ScCp adsorbed on Sc/Si-terminated ScSi(010) (axes c < a < b) | r²SCAN+rVV10//rev-vdW-DF2 (remark: the same calculation in rev-vdW-DF2 missed its lab check; the program warned about an electronic state) | formation energy (against Sc(s), CH4(g) and H2(g)): 5.07 eV
first intermediate in the aqueous cleavage of the Si-N bond of Si(NH2)3-NHSiF3 (a cluster model of silicon nitride) by HF with H3O⁺, 3 further explicit waters, etchant at 1 mol/L, its parts already together, associative path; at this point: adduct | B3LYP-D4/C-PCM | Si-N distance (bond to the leaving group): 1.738 Å | Si-O distance (new bond): 1.821 Å | angle between the new bond and the bond to the leaving group: 90 degrees